First-principles data

Compound & Symmetry & Case & Theory & Remark & Result \\
\hline
InP & - & indium-site antimony ($\mathrm{Sb_{In}}$), 1E20 defects/cc, defect charge +2, free-carrier scattering off & HSE06 (partly with r2SCAN force constants) + T-matrix and Boltzmann transport & the same calculation in r2SCAN missed its lab check on dopants that give free carriers; the defect's scattering is probably a little low & mean phonon-defect scattering rate τ⁻¹ at 0.5 THz from the force-constant perturbation V$_{K}$ alone 0.0060 ns⁻¹; mean phonon-defect scattering rate τ⁻¹ at 1 THz from the force-constant perturbation V$_{K}$ alone 0.12 ns⁻¹; mean phonon-defect scattering rate τ⁻¹ at 1.5 THz from the force-constant perturbation V$_{K}$ alone 2.5 ns⁻¹; mean phonon-defect scattering rate τ⁻¹ at 2 THz from the force-constant perturbation V$_{K}$ alone 38 ns⁻¹; mean phonon-defect scattering rate τ⁻¹ at 3 THz from the force-constant perturbation V$_{K}$ alone 44 ns⁻¹ \\
3C-SiC & - & silicon-site nickel ($\mathrm{Ni_{Si}}$), 1E20 defects/cc, defect charge +2, free-carrier scattering off & HSE06 (partly with r2SCAN force constants) + T-matrix and Boltzmann transport & the same calculation in r2SCAN missed its lab check on dopants that give free carriers; the defect's scattering is probably a little low; from a small supercell, whose images affect the defect strongly & mean phonon-defect scattering rate τ⁻¹ at 2 THz from the force-constant perturbation V$_{K}$ alone 0.16 ns⁻¹; mean phonon-defect scattering rate τ⁻¹ at 3 THz from the force-constant perturbation V$_{K}$ alone 0.82 ns⁻¹; mean phonon-defect scattering rate τ⁻¹ at 4 THz from the force-constant perturbation V$_{K}$ alone 2.6 ns⁻¹; mean phonon-defect scattering rate τ⁻¹ at 6 THz from the force-constant perturbation V$_{K}$ alone 12 ns⁻¹; mean phonon-defect scattering rate τ⁻¹ at 8 THz from the force-constant perturbation V$_{K}$ alone 84 ns⁻¹; mean phonon-defect scattering rate τ⁻¹ at 12 THz from the force-constant perturbation V$_{K}$ alone 70 ns⁻¹ \\
MgO & - & carbon interstitial ($\mathrm{C_{i}}$), 1×10^20 uncharged defects per cm³, each with 2 unpaired electrons & HSE06 (partly with r2SCAN force constants) + T-matrix and Boltzmann transport & the same calculation in r2SCAN missed its lab check; leaves out scattering by the defect's spin or reorientation & mean phonon-defect scattering rate τ⁻¹ at 2 THz from the force-constant perturbation V$_{K}$ alone 6.3 ns⁻¹; mean phonon-defect scattering rate τ⁻¹ at 3 THz from the force-constant perturbation V$_{K}$ alone 41 ns⁻¹; mean phonon-defect scattering rate τ⁻¹ at 4 THz from the force-constant perturbation V$_{K}$ alone 140 ns⁻¹; mean phonon-defect scattering rate τ⁻¹ at 6 THz from the force-constant perturbation V$_{K}$ alone 190 ns⁻¹; mean phonon-defect scattering rate τ⁻¹ at 8 THz from the force-constant perturbation V$_{K}$ alone 220 ns⁻¹; mean phonon-defect scattering rate τ⁻¹ at 12 THz from the force-constant perturbation V$_{K}$ alone 220 ns⁻¹ \\
InAs & - & arsenic-site tellurium ($\mathrm{Te_{As}}$), 1E20 defects/cc, defect charge +1, free-carrier scattering off & HSE06 (partly with r2SCAN force constants) + T-matrix and Boltzmann transport & the same calculation in r2SCAN missed its lab check on dopants that give free carriers; the defect's scattering is probably a little low & mean phonon-defect scattering rate τ⁻¹ at 0.5 THz from the force-constant perturbation V$_{K}$ alone 0.013 ns⁻¹; mean phonon-defect scattering rate τ⁻¹ at 1 THz from the force-constant perturbation V$_{K}$ alone 0.64 ns⁻¹; mean phonon-defect scattering rate τ⁻¹ at 1.5 THz from the force-constant perturbation V$_{K}$ alone 13 ns⁻¹; mean phonon-defect scattering rate τ⁻¹ at 2 THz from the force-constant perturbation V$_{K}$ alone 10 ns⁻¹ \\
c-BN & - & boron-site tantalum ($\mathrm{Ta_{B}}$), 1E20 defects/cc, defect charge +2, free-carrier scattering off & HSE06 (partly with r2SCAN force constants) + T-matrix and Boltzmann transport & the same calculation in r2SCAN missed its lab check on dopants that give free carriers; the defect's scattering is probably a little low; from a small supercell, whose images affect the defect strongly & mean phonon-defect scattering rate τ⁻¹ at 3 THz from the force-constant perturbation V$_{K}$ alone 1.2 ns⁻¹; mean phonon-defect scattering rate τ⁻¹ at 4 THz from the force-constant perturbation V$_{K}$ alone 4.4 ns⁻¹; mean phonon-defect scattering rate τ⁻¹ at 6 THz from the force-constant perturbation V$_{K}$ alone 37 ns⁻¹; mean phonon-defect scattering rate τ⁻¹ at 8 THz from the force-constant perturbation V$_{K}$ alone 260 ns⁻¹; mean phonon-defect scattering rate τ⁻¹ at 12 THz from the force-constant perturbation V$_{K}$ alone 230 ns⁻¹; mean phonon-defect scattering rate τ⁻¹ at 16 THz from the force-constant perturbation V$_{K}$ alone 150 ns⁻¹ \\
monoclinic Ga$_{2}$O$_{3}$ & - & hydrogen interstitial ($\mathrm{H_{i}}$), 1E20 defects/cc, defect charge +1, free-carrier scattering off & HSE06 (partly with r2SCAN force constants) + T-matrix and Boltzmann transport & the same calculation in r2SCAN missed its lab check on dopants that give free carriers; the defect's scattering is probably a little low; the longest shear waves are probably too slow & mean phonon-defect scattering rate τ⁻¹ at 1 THz from the force-constant perturbation V$_{K}$ alone 0.066 ns⁻¹ \\
bixbyite In2O3 & Ia-3 & Fe on In's site, S6-symmetric In site, charge +2, 3 unpaired electrons, no free-carrier scattering, 1e20 defects/cm³ & PBEsol (partly with r2SCAN force constants) + T-matrix and Boltzmann transport & the same calculation in r2SCAN missed its lab check on dopants that give free carriers; the defect's scattering is probably a little low; leaves out scattering by the defect's spin or reorientation; the change in the bonds probably reaches beyond the atoms calculated & mean phonon-defect scattering rate τ⁻¹ at 0.5 THz from the force-constant perturbation V$_{K}$ alone 0.039 ns⁻¹; mean phonon-defect scattering rate τ⁻¹ at 1 THz from the force-constant perturbation V$_{K}$ alone 0.56 ns⁻¹; mean phonon-defect scattering rate τ⁻¹ at 1.5 THz from the force-constant perturbation V$_{K}$ alone 2.6 ns⁻¹; mean phonon-defect scattering rate τ⁻¹ at 2 THz from the force-constant perturbation V$_{K}$ alone 9.8 ns⁻¹; mean phonon-defect scattering rate τ⁻¹ at 3 THz from the force-constant perturbation V$_{K}$ alone 65 ns⁻¹; mean phonon-defect scattering rate τ⁻¹ at 4 THz from the force-constant perturbation V$_{K}$ alone 83 ns⁻¹ \\
GaP & - & phosphorus-site nitrogen ($\mathrm{N_{P}}$), charge q = 0, n$_{def}$ = 1×10²⁰ cm⁻³ & HSE06 (partly with r2SCAN force constants) + T-matrix and Boltzmann transport & the same calculation in r2SCAN missed its lab check & mean phonon-defect scattering rate τ⁻¹ at 0.5 THz from the force-constant perturbation V$_{K}$ alone 0.0011 ns⁻¹; mean phonon-defect scattering rate τ⁻¹ at 1 THz from the force-constant perturbation V$_{K}$ alone 0.025 ns⁻¹; mean phonon-defect scattering rate τ⁻¹ at 1.5 THz from the force-constant perturbation V$_{K}$ alone 0.22 ns⁻¹; mean phonon-defect scattering rate τ⁻¹ at 2 THz from the force-constant perturbation V$_{K}$ alone 1.3 ns⁻¹; mean phonon-defect scattering rate τ⁻¹ at 3 THz from the force-constant perturbation V$_{K}$ alone 21 ns⁻¹ \\
GaN & - & hydrogen interstitial ($\mathrm{H_{i}}$), 1E20 defects/cc, defect charge -1, free-carrier scattering off & r2SCAN + T-matrix and Boltzmann transport & this method missed its lab check on dopants that give free carriers; the defect's scattering is probably a little low & mean phonon-defect scattering rate τ⁻¹ at 1 THz from the force-constant perturbation V$_{K}$ alone 0.062 ns⁻¹; mean phonon-defect scattering rate τ⁻¹ at 1.5 THz from the force-constant perturbation V$_{K}$ alone 0.31 ns⁻¹; mean phonon-defect scattering rate τ⁻¹ at 2 THz from the force-constant perturbation V$_{K}$ alone 1.0 ns⁻¹; mean phonon-defect scattering rate τ⁻¹ at 3 THz from the force-constant perturbation V$_{K}$ alone 7.3 ns⁻¹; mean phonon-defect scattering rate τ⁻¹ at 4 THz from the force-constant perturbation V$_{K}$ alone 56 ns⁻¹; mean phonon-defect scattering rate τ⁻¹ at 6 THz from the force-constant perturbation V$_{K}$ alone 29 ns⁻¹ \\
Si & - & substitutional beryllium dopant ($\mathrm{Be_{Si}}$), 1E20 defects/cc, defect charge -2, free-carrier scattering off & r2SCAN + T-matrix and Boltzmann transport & this method missed its lab check on dopants that give free carriers & mean phonon-defect scattering rate τ⁻¹ at 1 THz from the force-constant perturbation V$_{K}$ alone 0.019 ns⁻¹; mean phonon-defect scattering rate τ⁻¹ at 1.5 THz from the force-constant perturbation V$_{K}$ alone 0.10 ns⁻¹; mean phonon-defect scattering rate τ⁻¹ at 2 THz from the force-constant perturbation V$_{K}$ alone 0.34 ns⁻¹; mean phonon-defect scattering rate τ⁻¹ at 3 THz from the force-constant perturbation V$_{K}$ alone 2.9 ns⁻¹; mean phonon-defect scattering rate τ⁻¹ at 4 THz from the force-constant perturbation V$_{K}$ alone 22 ns⁻¹; mean phonon-defect scattering rate τ⁻¹ at 6 THz from the force-constant perturbation V$_{K}$ alone 27 ns⁻¹ \\
cubic diamond (C) & - & chlorine interstitial ($\mathrm{Cl_{i}}$), 1E20 defects/cc, defect charge +1, free-carrier scattering off & PBEsol (partly with r2SCAN force constants) + T-matrix and Boltzmann transport & the same calculation in r2SCAN missed its lab check on dopants that give free carriers; from a small supercell, whose images affect the defect strongly & mean phonon-defect scattering rate τ⁻¹ at 4 THz from the force-constant perturbation V$_{K}$ alone 1.2 ns⁻¹; mean phonon-defect scattering rate τ⁻¹ at 6 THz from the force-constant perturbation V$_{K}$ alone 9.8 ns⁻¹; mean phonon-defect scattering rate τ⁻¹ at 8 THz from the force-constant perturbation V$_{K}$ alone 90 ns⁻¹; mean phonon-defect scattering rate τ⁻¹ at 12 THz from the force-constant perturbation V$_{K}$ alone 90 ns⁻¹; mean phonon-defect scattering rate τ⁻¹ at 16 THz from the force-constant perturbation V$_{K}$ alone 130 ns⁻¹; mean phonon-defect scattering rate τ⁻¹ at 24 THz from the force-constant perturbation V$_{K}$ alone 180 ns⁻¹ \\
wurtzite BeO & P6$_{3}$mc & beryllium-site hafnium ($\mathrm{Hf_{Be}}$), 1E20 defects/cc, defect charge +2, free-carrier scattering off & PBEsol (partly with r2SCAN force constants) + T-matrix and Boltzmann transport & the same calculation in r2SCAN missed its lab check on dopants that give free carriers; the defect's scattering is probably a little low; rough, as a distortion around the defect is nearly unstable & mean phonon-defect scattering rate τ⁻¹ at 3 THz from the force-constant perturbation V$_{K}$ alone 5.3 ns⁻¹; mean phonon-defect scattering rate τ⁻¹ at 4 THz from the force-constant perturbation V$_{K}$ alone 83 ns⁻¹; mean phonon-defect scattering rate τ⁻¹ at 6 THz from the force-constant perturbation V$_{K}$ alone 230 ns⁻¹; mean phonon-defect scattering rate τ⁻¹ at 8 THz from the force-constant perturbation V$_{K}$ alone 200 ns⁻¹; mean phonon-defect scattering rate τ⁻¹ at 12 THz from the force-constant perturbation V$_{K}$ alone 100 ns⁻¹; mean phonon-defect scattering rate τ⁻¹ at 16 THz from the force-constant perturbation V$_{K}$ alone 100 ns⁻¹ \\
beta-Si3N4 & P63/m & Nb on Si's site, charge +1, no free-carrier scattering, 1e20 defects/cm³ & r2SCAN + T-matrix and Boltzmann transport & this method missed its lab check on dopants that give free carriers; the defect's scattering is probably a little low; this method makes the pure crystal's conductivity far too high & mean phonon-defect scattering rate τ⁻¹ at 2 THz from the force-constant perturbation V$_{K}$ alone 0.82 ns⁻¹; mean phonon-defect scattering rate τ⁻¹ at 3 THz from the force-constant perturbation V$_{K}$ alone 9.8 ns⁻¹; mean phonon-defect scattering rate τ⁻¹ at 4 THz from the force-constant perturbation V$_{K}$ alone 15 ns⁻¹; mean phonon-defect scattering rate τ⁻¹ at 6 THz from the force-constant perturbation V$_{K}$ alone 95 ns⁻¹; mean phonon-defect scattering rate τ⁻¹ at 8 THz from the force-constant perturbation V$_{K}$ alone 100 ns⁻¹; mean phonon-defect scattering rate τ⁻¹ at 12 THz from the force-constant perturbation V$_{K}$ alone 79 ns⁻¹ \\
α-Al$_{2}$O$_{3}$ & R-3c & oxygen-site nitrogen ($\mathrm{N_{O}}$), charge state +5, off-site N (interstitial–vacancy-like), free-carrier scattering neglected, defect concentration 1×10²⁰ cm⁻³ & HSE06 (partly with r2SCAN force constants) + T-matrix and Boltzmann transport & the same calculation in r2SCAN missed its lab check on dopants that give free carriers; the defect's scattering is probably a little low & mean phonon-defect scattering rate τ⁻¹ at 2 THz from the force-constant perturbation V$_{K}$ alone 3.7 ns⁻¹; mean phonon-defect scattering rate τ⁻¹ at 3 THz from the force-constant perturbation V$_{K}$ alone 20 ns⁻¹; mean phonon-defect scattering rate τ⁻¹ at 4 THz from the force-constant perturbation V$_{K}$ alone 90 ns⁻¹; mean phonon-defect scattering rate τ⁻¹ at 6 THz from the force-constant perturbation V$_{K}$ alone 390 ns⁻¹; mean phonon-defect scattering rate τ⁻¹ at 8 THz from the force-constant perturbation V$_{K}$ alone 350 ns⁻¹; mean phonon-defect scattering rate τ⁻¹ at 12 THz from the force-constant perturbation V$_{K}$ alone 340 ns⁻¹ \\
ZnO & - & zinc-site molybdenum ($\mathrm{Mo_{Zn}}$), 1E20 defects/cc, defect charge +4, free-carrier scattering off & PBEsol (partly with r2SCAN force constants) + T-matrix and Boltzmann transport & the same calculation in r2SCAN missed its lab check on dopants that give free carriers; the defect's scattering is probably a little low; the change in the bonds probably reaches beyond the atoms calculated; rough, as a distortion around the defect is nearly unstable & mean phonon-defect scattering rate τ⁻¹ at 1.5 THz from the force-constant perturbation V$_{K}$ alone 99 ns⁻¹; mean phonon-defect scattering rate τ⁻¹ at 2 THz from the force-constant perturbation V$_{K}$ alone 210 ns⁻¹; mean phonon-defect scattering rate τ⁻¹ at 3 THz from the force-constant perturbation V$_{K}$ alone 140 ns⁻¹; mean phonon-defect scattering rate τ⁻¹ at 4 THz from the force-constant perturbation V$_{K}$ alone 130 ns⁻¹ \\
AlN & - & aluminum-site antimony ($\mathrm{Sb_{Al}}$), 1E20 defects/cc, defect charge -2, free-carrier scattering off & PBEsol (partly with r2SCAN force constants) + T-matrix and Boltzmann transport & the same calculation in r2SCAN missed its lab check on dopants that give free carriers; the defect's scattering is probably a little low; from a small supercell, whose images affect the defect strongly & mean phonon-defect scattering rate τ⁻¹ at 2 THz from the force-constant perturbation V$_{K}$ alone 3.7 ns⁻¹; mean phonon-defect scattering rate τ⁻¹ at 3 THz from the force-constant perturbation V$_{K}$ alone 86 ns⁻¹; mean phonon-defect scattering rate τ⁻¹ at 4 THz from the force-constant perturbation V$_{K}$ alone 120 ns⁻¹; mean phonon-defect scattering rate τ⁻¹ at 6 THz from the force-constant perturbation V$_{K}$ alone 210 ns⁻¹; mean phonon-defect scattering rate τ⁻¹ at 8 THz from the force-constant perturbation V$_{K}$ alone 210 ns⁻¹; mean phonon-defect scattering rate τ⁻¹ at 12 THz from the force-constant perturbation V$_{K}$ alone 140 ns⁻¹ \\
Ge & - & substitutional ruthenium dopant ($\mathrm{Ru_{Ge}}$), charge q = 0, n$_{def}$ = 1×10²⁰ cm⁻³ & PBEsol (partly with r2SCAN force constants) + T-matrix and Boltzmann transport & the same calculation in r2SCAN missed its lab check; from a small supercell, whose images affect the defect strongly; the host's gap nearly or wholly closes in this functional; sensitive to a small gap between the defect's levels & mean phonon-defect scattering rate τ⁻¹ at 0.5 THz from the force-constant perturbation V$_{K}$ alone 0.020 ns⁻¹; mean phonon-defect scattering rate τ⁻¹ at 1 THz from the force-constant perturbation V$_{K}$ alone 0.41 ns⁻¹; mean phonon-defect scattering rate τ⁻¹ at 1.5 THz from the force-constant perturbation V$_{K}$ alone 4.8 ns⁻¹; mean phonon-defect scattering rate τ⁻¹ at 2 THz from the force-constant perturbation V$_{K}$ alone 46 ns⁻¹; mean phonon-defect scattering rate τ⁻¹ at 3 THz from the force-constant perturbation V$_{K}$ alone 55 ns⁻¹; mean phonon-defect scattering rate τ⁻¹ at 4 THz from the force-constant perturbation V$_{K}$ alone 3.8 ns⁻¹ \\
GaAs & - & boron interstitial ($\mathrm{B_{i}}$), 1E20 defects/cc, defect charge +1, free-carrier scattering off & HSE06 (partly with r2SCAN force constants) + T-matrix and Boltzmann transport & the same calculation in r2SCAN missed its lab check on dopants that give free carriers; the defect's scattering is probably a little low; from a small supercell, whose images affect the defect strongly & mean phonon-defect scattering rate τ⁻¹ at 0.5 THz from the force-constant perturbation V$_{K}$ alone 0.034 ns⁻¹; mean phonon-defect scattering rate τ⁻¹ at 1 THz from the force-constant perturbation V$_{K}$ alone 0.90 ns⁻¹; mean phonon-defect scattering rate τ⁻¹ at 1.5 THz from the force-constant perturbation V$_{K}$ alone 20 ns⁻¹; mean phonon-defect scattering rate τ⁻¹ at 2 THz from the force-constant perturbation V$_{K}$ alone 83 ns⁻¹; mean phonon-defect scattering rate τ⁻¹ at 3 THz from the force-constant perturbation V$_{K}$ alone 64 ns⁻¹; mean phonon-defect scattering rate τ⁻¹ at 4 THz from the force-constant perturbation V$_{K}$ alone 97 ns⁻¹ \\
zinc-blende AlP & - & aluminum-site carbon ($\mathrm{C_{Al}}$), 1E20 defects/cc, defect charge +1, free-carrier scattering off & r2SCAN + T-matrix and Boltzmann transport & this method missed its lab check on dopants that give free carriers; the defect's scattering is probably a little low & mean phonon-defect scattering rate τ⁻¹ at 1 THz from the force-constant perturbation V$_{K}$ alone 0.040 ns⁻¹; mean phonon-defect scattering rate τ⁻¹ at 1.5 THz from the force-constant perturbation V$_{K}$ alone 0.25 ns⁻¹; mean phonon-defect scattering rate τ⁻¹ at 2 THz from the force-constant perturbation V$_{K}$ alone 1.1 ns⁻¹; mean phonon-defect scattering rate τ⁻¹ at 3 THz from the force-constant perturbation V$_{K}$ alone 13 ns⁻¹; mean phonon-defect scattering rate τ⁻¹ at 4 THz from the force-constant perturbation V$_{K}$ alone 62 ns⁻¹; mean phonon-defect scattering rate τ⁻¹ at 6 THz from the force-constant perturbation V$_{K}$ alone 110 ns⁻¹ \\
rhombohedral ZnInGaO$_{4}$ & R3m & indium-site titanium ($\mathrm{Ti_{In}}$), ordered structure, +1 charge state, defect concentration 1×10²⁰ cm⁻³, electron-phonon scattering neglected & HSE06 (partly with r2SCAN force constants) + T-matrix and Boltzmann transport & the same calculation in r2SCAN missed its lab check on dopants that give free carriers; the defect's scattering is probably a little low; the change in the bonds probably reaches beyond the atoms calculated; the real, disordered material conducts heat much less well & mean phonon-defect scattering rate τ⁻¹ at 0.5 THz from the force-constant perturbation V$_{K}$ alone 0.0051 ns⁻¹; mean phonon-defect scattering rate τ⁻¹ at 1 THz from the force-constant perturbation V$_{K}$ alone 0.077 ns⁻¹; mean phonon-defect scattering rate τ⁻¹ at 1.5 THz from the force-constant perturbation V$_{K}$ alone 0.52 ns⁻¹; mean phonon-defect scattering rate τ⁻¹ at 2 THz from the force-constant perturbation V$_{K}$ alone 4.6 ns⁻¹; mean phonon-defect scattering rate τ⁻¹ at 3 THz from the force-constant perturbation V$_{K}$ alone 56 ns⁻¹; mean phonon-defect scattering rate τ⁻¹ at 4 THz from the force-constant perturbation V$_{K}$ alone 53 ns⁻¹ \\
zinc-blende Ge$_{0.5}$Si$_{0.5}$ & - & silicon-site manganese ($\mathrm{Mn_{Si}}$), ordered host lattice, charge-neutral defect with 3 unpaired electron spins, N$_{defect}$ = 1 x 10^20 cm^-3 & PBEsol (partly with r2SCAN force constants) + T-matrix and Boltzmann transport & the same calculation in r2SCAN missed its lab check; leaves out scattering by the defect's spin or reorientation; rough, as its electronic state depends on the k-points; the real, disordered material conducts heat much less well & mean phonon-defect scattering rate τ⁻¹ at 0.5 THz from the force-constant perturbation V$_{K}$ alone 0.43 ns⁻¹; mean phonon-defect scattering rate τ⁻¹ at 1 THz from the force-constant perturbation V$_{K}$ alone 16 ns⁻¹; mean phonon-defect scattering rate τ⁻¹ at 1.5 THz from the force-constant perturbation V$_{K}$ alone 370 ns⁻¹; mean phonon-defect scattering rate τ⁻¹ at 2 THz from the force-constant perturbation V$_{K}$ alone 120 ns⁻¹; mean phonon-defect scattering rate τ⁻¹ at 3 THz from the force-constant perturbation V$_{K}$ alone 88 ns⁻¹; mean phonon-defect scattering rate τ⁻¹ at 4 THz from the force-constant perturbation V$_{K}$ alone 88 ns⁻¹ \\
cubic BP & - & boron-site antimony ($\mathrm{Sb_{B}}$), 1 × 10²⁰ cm⁻³ defects in the +1 charge state, 1 unpaired electron each, excluding scattering by free carriers & r2SCAN + T-matrix and Boltzmann transport & this method missed its lab check on dopants that give free carriers; leaves out scattering by the defect's spin or reorientation & mean phonon-defect scattering rate τ⁻¹ at 1.5 THz from the force-constant perturbation V$_{K}$ alone 0.14 ns⁻¹; mean phonon-defect scattering rate τ⁻¹ at 2 THz from the force-constant perturbation V$_{K}$ alone 0.49 ns⁻¹; mean phonon-defect scattering rate τ⁻¹ at 3 THz from the force-constant perturbation V$_{K}$ alone 3.4 ns⁻¹; mean phonon-defect scattering rate τ⁻¹ at 4 THz from the force-constant perturbation V$_{K}$ alone 32 ns⁻¹; mean phonon-defect scattering rate τ⁻¹ at 6 THz from the force-constant perturbation V$_{K}$ alone 92 ns⁻¹; mean phonon-defect scattering rate τ⁻¹ at 8 THz from the force-constant perturbation V$_{K}$ alone 120 ns⁻¹ \\
rutile GeO$_{2}$ & P4$_{2}$/mnm & oxygen-site fluorine ($\mathrm{F_{O}}$), 1E20 defects/cc, defect charge +1, free-carrier scattering off & HSE06 (partly with r2SCAN force constants) + T-matrix and Boltzmann transport & the same calculation in r2SCAN missed its lab check on dopants that give free carriers; the defect's scattering is probably a little low & mean phonon-defect scattering rate τ⁻¹ at 1.5 THz from the force-constant perturbation V$_{K}$ alone 0.10 ns⁻¹; mean phonon-defect scattering rate τ⁻¹ at 2 THz from the force-constant perturbation V$_{K}$ alone 0.36 ns⁻¹; mean phonon-defect scattering rate τ⁻¹ at 3 THz from the force-constant perturbation V$_{K}$ alone 2.4 ns⁻¹; mean phonon-defect scattering rate τ⁻¹ at 4 THz from the force-constant perturbation V$_{K}$ alone 11 ns⁻¹; mean phonon-defect scattering rate τ⁻¹ at 6 THz from the force-constant perturbation V$_{K}$ alone 23 ns⁻¹; mean phonon-defect scattering rate τ⁻¹ at 8 THz from the force-constant perturbation V$_{K}$ alone 33 ns⁻¹ \\
cubic BAs & F-43m & Y on B's site, neutral, Y relaxed off the site, like an interstitial beside a vacancy, 1e20 defects/cm³ & PBEsol (partly with r2SCAN force constants) + T-matrix and Boltzmann transport & the same calculation in r2SCAN missed its lab check; from a small supercell, whose images affect the defect strongly & mean phonon-defect scattering rate τ⁻¹ at 1.5 THz from the force-constant perturbation V$_{K}$ alone 1.2 ns⁻¹; mean phonon-defect scattering rate τ⁻¹ at 2 THz from the force-constant perturbation V$_{K}$ alone 4.9 ns⁻¹; mean phonon-defect scattering rate τ⁻¹ at 3 THz from the force-constant perturbation V$_{K}$ alone 130 ns⁻¹; mean phonon-defect scattering rate τ⁻¹ at 4 THz from the force-constant perturbation V$_{K}$ alone 130 ns⁻¹; mean phonon-defect scattering rate τ⁻¹ at 6 THz from the force-constant perturbation V$_{K}$ alone 85 ns⁻¹; mean phonon-defect scattering rate τ⁻¹ at 8 THz from the force-constant perturbation V$_{K}$ alone 85 ns⁻¹ \\
monoclinic HfO$_{2}$ & - & hafnium-site iron ($\mathrm{Fe_{Hf}}$), charge state -1, 5 unpaired electrons, free-carrier scattering neglected, defect concentration 1 × 10²⁰ cm⁻³ & r2SCAN + T-matrix and Boltzmann transport & this method missed its lab check on dopants that give free carriers; the defect's scattering is probably a little low; leaves out scattering by the defect's spin or reorientation; the host's anharmonic force constants fit less well than usual & mean phonon-defect scattering rate τ⁻¹ at 1.5 THz from the force-constant perturbation V$_{K}$ alone 5.7 ns⁻¹; mean phonon-defect scattering rate τ⁻¹ at 2 THz from the force-constant perturbation V$_{K}$ alone 58 ns⁻¹; mean phonon-defect scattering rate τ⁻¹ at 3 THz from the force-constant perturbation V$_{K}$ alone 68 ns⁻¹; mean phonon-defect scattering rate τ⁻¹ at 4 THz from the force-constant perturbation V$_{K}$ alone 47 ns⁻¹; mean phonon-defect scattering rate τ⁻¹ at 6 THz from the force-constant perturbation V$_{K}$ alone 56 ns⁻¹; mean phonon-defect scattering rate τ⁻¹ at 8 THz from the force-constant perturbation V$_{K}$ alone 62 ns⁻¹ \\